Simulation summary

[LDA (VWN)] Ag4IClBr2 (I-4): calculated band-gap energy = 0.84 eV